Crystal	Space group	Case	expt.	Theory	Remark	γ_surf [J/m2]
Nd2CuAlO6	P21/c	(11-3) surface	-	r²SCAN	-	1.4
Ba4Be4Si19	I-43m	(611) face	-	r²SCAN	may be polar	1.2
Cs3BaSrAu4Bi	R3m	(10-14) face	-	r2SCAN+rVV10	-	0.4
Li4Mn3Ga2Te9	C2	(110) surface	-	r²SCAN	-	0.3
Rh5BeAl4	P4/mmm	(103) face	-	r²SCAN	-	2.4
BiSbSe3	P21/m	(301) surface	-	r2SCAN+rVV10	-	0.3
half-Heusler CoMnTe	-	(331) face	-	r²SCAN	-	1.1
pure-silica chabazite (SiO2)	-	(11-20) face	SiO2 (quartz, P3121): surface energy 0.76 J/m² (single crystal, (11-20) face, 298 K, double cantilever cleavage)	r2SCAN+rVV10	perhaps lowered by a distortion	0.9
Sc3Nb2Fe8Zn2	I-4	(130) face	-	r²SCAN	-	2.1
Mn2FeOs	P4/mmm	(110) face	-	r²SCAN	-	2.5
KTlBr4	Pnna	(120) face	-	r2SCAN+rVV10	-	0.2
SnSb4Se4	P-3m1	(01-13) face	-	r2SCAN+rVV10	-	0.5